## amorphous Al₂O₃ bearing 7.2 fluorine atoms per square nanometer, surface Al atom (bonded to F and 3 O, and to F of the adsorbate; 3.5 Å below the adsorbate-free surface's top heavy atom) beside reacted MoF6 (turned into F6MoO (with O from the slab, on Al)), areal coverage of 0.90 per square nanometer
r²SCAN ΔSCF on r²SCAN+rVV10 geometries results
remark: its lab check passed, but had no case like this; one small patch, and a learned potential made the glass; the surface is metastable, as it has a lower form; its calibration, in a metal, may not carry over; other products may be lower
core-level Al 2p3/2 binding energy (from the vacuum level of the adsorbate-free surface, calibrated to one measured line): 81.49 eV

## pristine RuAl(110), surface Al atom (bonded to 6 Ru and 4 Al, and to Ga of the adsorbate; 0.1 Å below the adsorbate-free surface's top heavy atom; one of 2 alike) beside reacted GaEt3 (split into C2H5Ga (on Al and Ru) and 2 × C2H5 (on Ru)), areal coverage of 1.00 per square nanometer
PBEsol ΔSCF on r²SCAN+rVV10 geometries results
remark: its lab check passed, but had no case like this; its calibration, in a metal, may not carry over; other products may be lower
core-level Al 2p3/2 binding energy (from the Fermi level, calibrated to one measured line): 72.38 eV